At the ωB97M-V/SMD//B3LYP-D4 level, the first transition state in the aqueous cleavage of the Si-Si bond of SiH2(OH)-Si(SiH3)3 (a cluster model of silicon) by OH⁻ (3 further explicit waters, etchant at 1 mol/L, associative path; at this point: Si-O forms) shows a Si-Si Wiberg bond order (bond to the leaving group) of 0.92, an intrinsic atomic orbital (IAO) charge on the Si center of 0.92 e, an IAO charge on the leaving Si of -0.23 e and a Wiberg bond index of the forming Si–O bond of 0.06. According to HSE06, the vacancy-F pair (v_Si–F_i) in zinc blende Si0.5Ge0.5 (F-43m) (atomically ordered alloy, net magnetization 1 μB/cell (q = 0), 2 μB/cell (q = -1)) (remark: the same atoms are lower as another defect; the spin is unsure; from an extrapolated curve; such barriers missed their lab check, and real ones can be far lower) has a classical electron trapping barrier from configuration-coordinate potential energy curves, defect charge 0 before capture of 0.20 eV and a classical activation energy for hole capture at charge -1, from the CC diagram of 0.51 eV. At the rev-vdW-DF2 level, an ordered monolayer of the thiol C12H23F3S (R-SH → RS* + H*, R = 12,12,12-trifluorododecyl, H* on a surface anion) on bare monoclinic HfO2(001) (2.53 molecules per nm², 2 per cell) (remark: this kind of calculation missed its lab check; includes a rearrangement of the surface) shows a monolayer thickness (top atom of the uncoated surface to top atom of the molecules, excluding H) of 9.4 Å. At the r2SCAN on r2SCAN+rVV10 geometries level, one H2O molecule in amorphous TiO2 (at one cell's bottleneck, centred 1.88 Å from the nearest atom of the undisturbed glass, closest contact H to O 1.32 Å) (remark: not checked against measurements; a learned potential made the glass; for the intact gas, which may also react with the glass; the gas reacts beyond the saddle; a lower path may be missing) shows a permeation barrier (highest point on the lowest-barrier path through the glass, relative to the free gas) of 1.58 eV and a bottleneck energy of the easiest diffusion path through the glass, relative to the most stable site of 2.13 eV. At the r2SCAN+rVV10//rev-vdW-DF2 level, the reaction AlH(CH3)2* → Al(CH3)2* + H* on Al-terminated θ-CuAl2(001) precovered with 15.7 Al per nm² (1.46 nm² of surface per periodic cell) (remark: the same calculation in rev-vdW-DF2 missed its lab check on clean surfaces' barriers; the surface itself rearranges) shows a transition-state energy relative to the adsorbed reactant of 0.36 eV, a reverse Ea relative to isolated adsorbed products of 0.14 eV, an ETS − E(gas-phase reactant) of -1.25 eV and a transition-state destabilisation relative to the clean surface, both energies referenced to the gas (positive = less stable) of -0.15 eV. At the r2SCAN+rVV10 level, benzene adsorbed on amorphous SiO2 with 2.1 OSiMe3 and 2.1 OH per nm² (0.69 intact molecules per nm²) (remark: not checked against measurements; one small patch, and a learned potential made the glass; the surface is metastable, as it has a lower form) shows an E_ads (negative for stable adsorption) of -0.45 eV. According to r2SCAN-D4//ωB97X-D3(BJ), the process SiCl2I(g) + e⁻ → SiCl2(g) + I⁺(g) + 2e⁻ (remark: not checked against measurements) has a thermochemical threshold at 0 K of 12.09 eV. At the ωB97X-D3(BJ) level, the transition state of the gas-phase abstraction HfCl4 + SiCl3 → HfCl3 + SiCl4 (doublet path) shows a total spin population on the atoms of the first reactant of 0.48. At the HSE06 on r2SCAN geometries level, a Zn atom (bonded to 4 O; 2.45 Å from the defect) at interstitial H (charge -1; as a hydroxyl; nearest metals Zn at 2.4 Å, Zn at 2.5 Å, Zn at 2.5 Å, Zn at 2.6 Å and Zn at 2.7 Å) in a-InZnO (In:Zn = 1:5) (remark: such values missed their lab check; a learned potential made the glass; metals trap two of the electrons, and in HSE06 such forms are almost never as stable as charge +1; includes a lasting rearrangement of the glass) shows a ⁶⁷Zn NQCC (C_Q) of 36.9 MHz. At the harmonic transition-state theory on r2SCAN+rVV10//rev-vdW-DF2 level, the conversion of Si2H6* + F* into SiH3SiH2* + HF* on the Si-terminated IrSi(011) slab (bulk cell with b < a < c) (remark: the same calculation in rev-vdW-DF2 missed its lab check on barriers; an adsorbate has partly split; the path may rise further; only an estimate, as no saddle converged) shows a log10 of the site-normalized backward rate constant in s⁻¹ at unit coverages, 300 °C of 5.7. At the LAK on r2SCAN geometries level, an In atom (neighbours O at 2.12, 2.15, 2.21 and 2.28 Å; H at 1.73 Å; nearest metal In at 3.28 Å; 1.73 Å from the defect) at interstitial H (charge -1; as H on metal; nearest metals In at 1.7 Å, Zn at 2.8 Å, In at 3.1 Å, Ga at 3.2 Å and Ga at 3.2 Å) in amorphous multicomponent oxide with In, Ga and Zn cations in a mole ratio of 3:2:1 (remark: such values missed their lab check, which had only other elements; a learned potential made the glass; usually not the lowest form at this charge; the sign means little, as η is near 1) shows a quadrupole coupling constant C_Q of ¹¹⁵In of 468 MHz and an electric-field-gradient (EFG) asymmetry η of 0.94. At the RPBE//rev-vdW-DF2 level, the dissociation of Ir(cyclo[CCHCHCHCH])(C2H4)2* into Ir(C2H4)2* and cyclo[CCHCHCHCH]* on Al/Ir-terminated IrAl(110) shows a transition-state energy relative to the adsorbed reactant of 0.53 eV. At the HSE06 ΔSCF on r2SCAN geometries level, an O atom (neighbours Zn at 1.88 Å (which has 4 O), Zn at 2.02 Å (5 O), Zn at 2.06 Å (4 O), In at 2.32 Å (4 O); 3.4 Å from the defect) at an O vacancy (charge 0; the missing O was bonded to 1 In and 3 Zn; nearest metals Zn at 1.7 Å, In at 1.9 Å, Zn at 1.9 Å, Zn at 2.2 Å and Zn at 3.0 Å) in a-InZnO (In:Zn = 1:3) (remark: not checked against measurements; a learned potential made the glass; it may ionize in a larger cell) shows an O 1s core-level binding energy shift relative to the O average in the defect-free film of -0.89 eV. At the HSE06 on r2SCAN geometries level, a Ga atom (neighbours O at 1.82, 1.82 and 1.87 Å; nearest metal In at 2.97 Å; 1.96 Å from the defect) with the most spin in its sphere at an O vacancy (charge +1; the missing O was bonded to 2 In and 1 Ga; nearest metals In at 2.0 Å, Ga at 2.0 Å, In at 2.7 Å, Ga at 2.9 Å and Zn at 3.3 Å) in underdense amorphous InGaZnO4 of density 5.53 g/cm³ (remark: a learned potential made the glass; this form is never the stable one in HSE06) shows a l = 0 component of the spin population in the atom's PAW augmentation sphere of 0.048 electrons, a np↑ − np↓ within the atomic PAW sphere of 0.079 electrons and an on-site d spin population (PAW sphere) of 0.014 electrons. At the optB88-vdW//r2SCAN+rVV10 level, the reaction HfCl4 → HfCl3* + Cl* at a full inhibitor layer of iodoethane (bound by EtI → C2H4* + I* + ½ H2; 2.5 per nm²), less one molecule per cell, on bare Ru(0001) (1.57 nm² cell) (remark: not checked against measurements; from a constrained structure, not a true saddle) shows a ΔETS (vs. separated reactants) of -1.85 eV, an energy barrier with respect to the adsorbed state of 0.46 eV and an inhibitor-induced shift in transition-state energy (inhibited minus uninhibited surface, each at its best site) of 0.40 eV. According to HSE06, an Au interstitial defect (Au_i) in cubic diamond (C) (lowest-energy structure on the migration pathway) (remark: the same calculation in r2SCAN missed its lab check) has a min eig(Pij), elastic dipole tensor, q = -1, EF − E_VBM = 0 (positive for expansion) of 57.5 eV, a median eigenvalue of Pij for q = -1 and EF = Ev (positive = lattice expansion) of 65.2 eV and a P_max(q = -1, EF = E_VBM), largest eigenvalue of the elastic dipole tensor (positive = expansion) of 100.7 eV. At the r2SCAN+rVV10//rev-vdW-DF2 level, CH3N(CH)CH3 adsorbed on Al/Rh-terminated RhAl(110) (remark: the same calculation in rev-vdW-DF2 missed its lab check) shows an E_form (ref. CH4(g), NH3(g), H2(g)) of 3.03 eV. According to r2SCAN with semicore states, an In atom (bonded to 5 O at 2.09 to 2.19 Å) in amorphous multicomponent oxide with In, Ga and Zn cations in a mole ratio of 4:2:3 (quenched, defect-free, sample ID 3) (remark: such values missed their lab check, which had only other elements; a learned potential made the glass) has a quadrupole coupling constant C_Q of ¹¹⁵In of 143 MHz. At the HSE06 (partly with r2SCAN force constants) + T-matrix and Boltzmann transport level, As on O's site in wurtzite ZnO (P63mc) (charge -1, no free-carrier scattering, 1e20 defects/cm³) (remark: the same calculation in r2SCAN missed its lab check on dopants that give free carriers; the defect's scattering is probably a little low) shows an average phonon-defect scattering rate at 1.5 THz of 15 ns⁻¹, an average phonon-defect scattering rate at 2 THz of 140 ns⁻¹, an average phonon-defect scattering rate at 3 THz of 58 ns⁻¹ and an average phonon-defect scattering rate at 4 THz of 69 ns⁻¹. According to ωB97M-V/SMD//B3LYP-D4, the splitting of SiH3-Br at the Si-Br bond by F⁻ under aqueous conditions (3 additional explicit water molecules, 1 M etchant, associative mechanism) (remark: this method missed its lab check; the change with temperature is unreliable; rough, as its top isn't a saddle) has an effective activation Gibbs energy at 80 °C (maximum rise above the lowest preceding minimum, reactants included) of 38.3 kJ mol⁻¹ and a common logarithm of the transition-state theory (TST) rate per bond per second in 1 molar etchant at 80 °C of 7.2. At the r2SCAN+SOC + Boltzmann transport with a constant mean free path level, shandite-type Ni3Sn2S2 (R-3m) (at the r2SCAN equilibrium geometry) (remark: not checked against measurements) shows a [ρ(B) − ρ(0)]/ρ(0) (orbital, B ⊥ J, mean of three axes, Bλ = 100 T nm) of 1.8 %, a [ρ(B) − ρ(0)]/ρ(0) (orbital, B ⊥ J, mean of three axes, Bλ = 1000 T nm) of 48 %, an ordinary (orbital) longitudinal magnetoresistance averaged over three axes at a field–mean-free-path product of 100 T nm of 1.4 % and an ordinary (orbital) longitudinal magnetoresistance averaged over three axes at a field–mean-free-path product of 1000 T nm of 23 %. According to rev-vdW-DF2, the reaction Co(iPr-dad)* → Co* + iPr-dad* on Co/Si-terminated CoSi(100) (iPr-dad: 1,4-diisopropyl-1,4-diazabutadiene) (remark: this method puts whole depositions too far uphill) has a reaction energy relative to isolated adsorbed species, without coadsorbate interactions of 0.78 eV. At the HSE06 level, oxygen vacancy with incorporated nitrogen near the interface of amorphous SiO2 on amorphous InGaZnO4, model 2 (2.3 Å deep in a-InGaZnO4, measured from interface 1) (remark: one site in one model; includes a wider rearrangement of the stack; not checked against measurements) shows a binding energy Eb referenced to an isolated N atom, positive for a bound state, with the defect charge unchanged at +1 of 4.60 eV and a binding energy Eb referenced to an isolated N atom, positive for a bound state, with the defect charge unchanged at 0 of 4.28 eV. At the RPBE//r2SCAN+rVV10 level, the etch step (*Si)2(*SiCl)Si• + IF5(g) → (*Si)2(*SiCl)SiF + IF4(g) (the dangling bond taking F from IF5) on dimer-reconstructed Si(100)-(2×1) surface with each dimer atom capped by one Cl (simulation cell with a 1.18 nm² cross-section parallel to the surface) (remark: not checked against measurements) shows a pre-reaction adsorption energy, negative for a bound state of 0.21 eV and a ΔE_rxn (separated reactants → separated products) of -1.94 eV. At the ωB97X-D3(BJ) level, gaseous SnH(OMe)3 (name: hydridotrimethoxotin) shows an energy of zero-point vibrations of 3.604 eV. At the HSE06 on r2SCAN geometries level, zinc-blende SiC (3C, F-43m) with 6.25% Sn substitution on the Si sublattice (3.0×10²¹ dopants/cm³) (neutral dopants in a periodic supercell, undoped r2SCAN lattice parameters, without SOC) (remark: not checked against measurements) shows a number of free carriers each dopant contributes to the host bands of 0.00, a calculated energy gap of the pure host crystal of 2.223 eV and a calculated energy gap between the highest occupied and lowest unoccupied bands of the doped cell on the k-point mesh of 2.226 eV. At the PBEsol on rescaled r2SCAN geometries level, N trapped at a vacancy in V (Im-3m) (nearest neighbors of N: 5 V) (remark: not checked against measurements; run without spin, though r2SCAN would give the crystal moments; a site further from the vacancy may bind it more) shows an Eb of interstitial N to the vacancy (no ZPE, Eb > 0 for attraction) of -0.08 eV and a zero-point-corrected vacancy binding energy E_bind of interstitial N (ZPE from r2SCAN, positive when binding is favorable) of -0.07 eV. At the rev-vdW-DF2 on r2SCAN+rVV10 geometries level, one W atom on free-standing single-layer 1H-MoS2 with a lone substitutional Re on one Mo position (remark: the same calculation in r2SCAN+rVV10 missed its lab check) shows an ETS − E_free atom for penetration through the sheet of -2.52 eV and an ETS for penetration vs. adatom on the pristine sheet of -0.38 eV. At the r2SCAN level, an O atom (neighbours Ga at 1.89 Å (which has 4 O), Ga at 1.92 Å (3 O), Ga at 1.98 Å (5 O); 2.08 Å from the defect) at an O vacancy holding one H (charge -1; as H on metal; the missing O was bonded to 3 Ga; nearest metals Ga at 1.4 Å, Zn at 2.0 Å, Ga at 2.3 Å, Zn at 3.0 Å and Ga at 3.2 Å) in amorphous multicomponent oxide with In, Ga and Zn cations in a mole ratio of 1:2:1 (remark: such values missed their lab check; a learned potential made the glass; metals trap two of the electrons, and in HSE06 such forms are almost never as stable as charge +1) shows a ¹⁷O quadrupole coupling C_Q (eQV_zz/h) of 5.38 MHz and an electric-field-gradient (EFG) asymmetry η of 0.52. At the RPBE + transition-state theory with r2SCAN vibrations level, the ruthenium vacancy defect at the (111)-oriented surface of CsCl-type RuAl terminated by aluminum atoms (unreconstructed surface, lowest-energy termination) (remark: the same calculation in r2SCAN missed its lab check on pure metals' adatoms; this ideal face wouldn't be stable in equilibrium; uses lower magnetic states in which it wasn't relaxed) shows a log10 D_defect (cm²/s) at 300 °C of -19.0. At the ωB97M-V//ωB97X-D3(BJ) level, the gas-phase dissociation O3⁺ (much stretched) → O2⁺ + O (parent molecule: ozone) (remark: not checked against measurements; spin-contaminated; DFT may falsely share the charge between the ion's pieces) shows a 0 K dissociation energy of 0.73 eV. According to HSE06 ΔSCF on r2SCAN+rVV10 geometries, a C atom (bonded to 2 H, N and C; one of 2 alike) of gaseous pyrrolidine (isolated molecule) has an EB(C 1s) (E_vac = 0, calibrated to one experimental line) of 291.20 eV and a C 1s CLS relative to C coordinated to 4 H in an isolated CH4 molecule of 0.36 eV.